Computed values

Compound & Symmetry & measured & Functional & Result \\
\hline
NaCaAlSi2O7 & Cmm2 & NaCaAlSi2O7 (sodium melilite, P-421m): refractive index 1.575 (at 589 nm, along c) & r2SCAN shifted to the HSE06 gap & refractive index at long wavelengths 1.60; electronic permittivity 2.55; refractive index at 589 nm 1.61; birefringence at long wavelengths 0.020; birefringence at 589 nm 0.020; Abbe number 71 \\
Ag5Al3 & Fmm2 & - & DFT-r2SCAN & states at the Fermi level per eV per atom of its element (Ag 4d) 0.056; states at the Fermi level per eV per atom of its element (Al 3p) 0.38 \\
AuAlSn & P4/nmm & - & DFT-r2SCAN & interband ε2 (3 eV) 15; interband ε2 (5 eV) 4.6 \\
Sr3Au4Zn2 & C2/m & - & DFT-r2SCAN & width of hyperbolic range 0.00 eV; mean interband ε2 from 800 to 2500 nm 28 \\
(C12H10O4N2)Cl2 & C2 & - & r2SCAN+rVV10 & electrons per atom (filled shells, N 2p) 3.4; band centre from the valence band top (filled shells, N 2p) -6.58 eV; electrons per atom (filled shells, Cl 3p) 5.7; band centre from the valence band top (filled shells, Cl 3p) -0.42 eV \\
Cu2GaSe2S & Cc & - & DFT-r2SCAN & states at the Fermi level 0.49 per eV per atom \\
Ti2TaCu & P4/mmm & - & DFT-r2SCAN & states at the Fermi level 1.05 per eV per atom \\
Pd9AlSn2 & P4/mmm & - & DFT-r2SCAN & nearest neighbours (Pd–Al) 2.73 Å; nearest neighbours (Pd–Pd) 2.73 Å; nearest neighbours (Pd–Sn) 2.81 Å \\
silver(I) fluorosulfate (AgSO3F) & P2_1 & - & DFT-r2SCAN & bulk over shear modulus 3.72; longitudinal sound speed 3.23 km/s; transverse sound speed 1.44 km/s; mean sound speed 1.62 km/s; Debye temperature 201 K; minimum lattice thermal conductivity 0.59 W/(m K) \\
NiHfF6 & Fm-3m & - & r2SCAN+U shifted to the HSE06 gap & refractive index at long wavelengths 1.45; electronic permittivity 2.10; refractive index at 589 nm 1.46; Abbe number 74; onset of direct absorption at 1 per μm 7.26 eV; calculated onset above band gap 0.59 eV \\
Ta4Rh5In & P4/mmm & - & DFT-r2SCAN & volume 15.8 Å³ per atom \\
Sc3RuSi3 & C2/m & - & DFT-r2SCAN & elastic constant (C44) 86.2 GPa; elastic constant (C55) 67.4 GPa; elastic constant (C66) 86.1 GPa; elastic constant (C15) -4.3 GPa; elastic constant (C25) 1.9 GPa; elastic constant (C35) 11.3 GPa \\